Simulation summary

| compound | symmetry | system | method | result |
|---|---|---|---|---|
| Zr3RuFe2 | #123 | - | hybrid DFT (HSE06) | average DOS within approximately ±0.2 eV of the Fermi level 0.456 states/eV per atom; spin polarization near the Fermi level -14.20 %; largest local spin magnetic moment μ_spin 2.253 Bohr magnetons |
| Nb4Pt | #12 | - | DFT-PBEsol | average DOS within approximately ±0.2 eV of the Fermi level 0.804 states/eV per atom |
| ScZrZn3 | #63 | - | r2SCAN+D3(BJ)-ATM | average DOS within approximately ±0.2 eV of the Fermi level 0.737 states/eV per atom |
| Ru3RhAl4 | P4/mmm | (110) surface, 8.4 Å film | hybrid DFT (HSE06) | average DOS within approximately ±0.2 eV of the Fermi level 0.455 states/eV per atom |